{"formula": "SrAg3Au", "sg": "Cmcm", "xc": "DFT-r2SCAN", "Au quadrupolar coupling magnitude [MHz]": 352, "frequency of the uppermost Au NQR line [MHz]": 176}